DFT results

According to DFT-PBE, P incorporated on the Se sublattice in a sheet of MoSe2 (P doping level: 7.14%) has an electron affinity χ of 5.14 eV.
At the r²SCAN+D3(BJ) level, Ga substituting for Si (site 2 of 3) in Ge3Si3C2 (space group P3m1) (1 in 12) shows a density of states within about 0.4 eV of the Fermi energy of 0.169 states/eV per atom.
According to optB88-vdW, face-centered cubic Pd has a density of states within about 0.2 eV of the Fermi energy of 2.080 states/eV per atom and a ⟨v_F⟩ of 2.981 10⁵ m/s.
According to DFT-PBEsol, a neutral As vacancy in Ag3As (space group P63cm) (24-atom cell, Ag-rich) has a ΔE_f of 0.89 eV.
At the DFT-PBE level, Ga incorporated on the Si sublattice in low cristobalite (SiO2) (site fraction 1/8) shows a substitutional energy of 5.63 eV.
According to DFT-PBE, a sheet of 1T-PtSe2 (space group P-3m1) (1 layer) has an IP of 5.59 eV.
According to DFT-PBEsol, triclinic CoAl7 (space group P-1) has a density of states within about 0.4 eV of the Fermi energy of 0.451 states/eV per atom.
At the HSE06@PBE level, C incorporated on the N sublattice (site 1 of 6) in monoclinic GaAl5N6 (space group Cm) (C doping level: 5.56%) shows a calculated largest gap near E_F of 3.030 eV, a calculated energy gap between occupied and unoccupied states of 0.922 eV, a cell spin magnetic moment of 1 Bohr magnetons and a largest on-site spin moment of 0.178 Bohr magnetons.
According to DFT-PBE, Zn incorporated on the Ga sublattice in wurtzite GaAs (space group P63mc) (site fraction 1/24) has a unit cell dimension a of 4.060 Å, a c-axis lattice parameter of 6.695 Å, a doped-site bond distance d_avg, averaged over the 4 nearest neighbours of 2.466 Å and a change in cell volume per atom of -0.251 %.
At the PW91 level, a (1 0 0)-oriented surface of tetragonal NbWCr2N2 (space group P4/nmm) (9.0-Å-thick slab) (remark: doubtful: it includes the strain energy of another functional's geometry) shows an E_surf of 3.03 J/m^2.
According to optB88-vdW, a (1 0 0)-oriented surface of orthorhombic PbCd4Se5 (space group Imm2) (4.4-Å-thick slab) has an IP of 5.79 eV.
According to PET-OMAD-S (machine-learned potential), orthorhombic Pd2GeSi (space group Pmc21) has a Hill-averaged shear modulus G_H of 52.24 GPa, a polycrystalline Young's modulus (Hill) of 140.1 GPa, a Poisson's ratio (Voigt–Reuss–Hill average) of 0.341, a v_L (polycrystal) of 5.021 km/s, a S-wave velocity of the polycrystalline material of 2.468 km/s and an elastic Debye temperature θ_D of 333.2 K.
At the DFT-PBEsol level, a (10-10)-oriented surface of breithauptite (NiSb) (space group P63/mmc) (13.6-Å-thick slab) shows a calculated electronic band gap of 0.00 eV.
At the DFT-PBE level, In incorporated on the Zr sublattice in cubic MnZrF6 (site fraction 1/4) shows a cell spin magnetic moment of 19 Bohr magnetons and a largest on-site spin moment of 4.872 Bohr magnetons.
According to r²SCAN+SOC, Mg2Zn2TeSe3 (space group R3m) (remark: doubtful: it includes the strain energy of another functional's geometry) has a ΔE_f of -1.00 eV/atom.
Measurements on PbSe (Fm-3m) find a formation enthalpy of -102.9 kJ/mol (298 K). At the DFT (r2SCAN) level, rock-salt PbSe (space group Fm-3m) (remark: doubtful: it includes the strain energy of another functional's geometry) shows a ΔE_f of -0.68 eV/atom.